| crystal | system | method | remark | VBM of the upper half of the slab vs. vacuum [eV] | LUMO energy of the top half of the slab with respect to the vacuum level [eV] |
|---|---|---|---|---|---|
| 4H-SiC(000-1), with one H on each top C atom, after replacing 6.1 H per nm² by F | 0.98 nm² cell | HSE06//r2SCAN+rVV10 | a rebuilt layer, which a real surface needn't reach; on the hexagonally stacked one of this polytype's two terraces; r2SCAN+rVV10 missed its lab check on level shifts | -6.30 | -3.41 |
| initially bare Si(100), with buckled dimers (p(2×2)), after adsorbing 13.5 N per nm² | 1.18 nm² cell | HSE06//r2SCAN+rVV10 | a rebuilt layer, which a real surface needn't reach; r2SCAN+rVV10 missed its lab check on level shifts | -5.30 | -3.38 |